Simulation summary

We ran r2SCAN+rVV10//rev-vdW-DF2 on CH3OH on CH2CHCH2/Rh(111) at a precoverage of 3.0 CH2CHCH2/nm² (1.01 nm² cell) (remark: the same calculation in rev-vdW-DF2 missed its lab check on clean surfaces; the slab's lower magnetic state isn't used) and found that its ΔE_ads (negative for stable adsorption) is -0.58 eV.
We ran RPBE-D3//r2SCAN+rVV10 on Hf(NEtMe)4 adsorbed on Si(111), with one H on each top Si atom (coverage 0.65 per nm², intact) (remark: not checked against measurements) and found that its binding energy to the surface (negative if bound) is -0.64 eV.